Computed values

Q: What does HSE06 give for SnGe₂Si₂ in Imm2, orthorhombic?
A: The energy of formation is 0.1 eV/atom.

Task: estimate the HSE06 result for wurtzite cadmium(II) oxide in P6₃mc, hexagonal.
Answer: calculated band gap 1.1 eV
Experiment gives CdO (Fm-3m) an optical gap of 2.2 eV.

Q: What does r2SCAN give for GeSn₃O₈ in C2/m, monoclinic (using the HfSn₃O₈ cell parameters)?
A: The mean distance to the nearest neighbour is 2.012 Å and the mean distance from the Ge site to its 6 nearest neighbours is 1.972 Å.

Q: What does GAM give for LiPtIn₂ in Fm3̄m, cubic?
A: The volume is 19 Å³/atom.

Q: What does rVV10 give for Sn3Ge2S10 in P-3m1 (-2.4% biaxial strain in the (0001) plane)?
A: The volume is 22 Å³/atom.

Q: What does HSE06 give for TaHfMoRh in P4mm, tetragonal (using the TaNbMoRh cell parameters) (remark: doubtful)?
A: The mean Fermi velocity is 3.641 10⁵ m/s.

Task: estimate the PBEsol result for Ta₄W in R3̄m, rhombohedral (-4.5% strain along [112̄0], no Poisson relaxation).
Answer: density of states within about 0.2 eV of the Fermi level 0.986 states/eV per atom, energy relative to the unstrained cell 38.06 meV/atom and uniaxial stress, positive in tension -16.29 GPa

Q: What does r2SCAN give for CuO (copper(II) oxide) in P4₂/mmc, tetragonal (using the AgO cell parameters)?
A: The density of states within about 0.2 eV of the Fermi level is 0.627 states/eV per atom, the mean Fermi velocity is 2.698 10⁵ m/s, the Drude plasma energy (mean over directions) is 3.042 eV, the Drude plasma energy (in the basal plane) is 2.578 eV, the Drude plasma energy (along c) is 3.805 eV and the resistivity times mean free path, ρλ (mean over directions) is 15.84 10⁻¹⁶ Ω m².

Q: What does PBEsol+SOC give for Si3GeSn2 in P3m1 (-2.25% biaxial strain in the (0001) plane)?
A: The density of states within about 0.2 eV of the Fermi level is 0.059 states/eV per atom.

Q: What does r2SCAN+D3(BJ) give for HfSn₂Se₆ in R3̄, rhombohedral (uniaxial strain ∥ [112̄0]: +3.6%)?
A: The volume is 27 Å³/atom.

Q: What does r2SCAN give for Cd₂HgSeTeS in C2, monoclinic?
A: The volume is 30 Å³/atom.

Q: What does r2SCAN give for Ge₂ZrTiO₈ in Cmm2, orthorhombic?
A: The calculated band gap is 2.3 eV.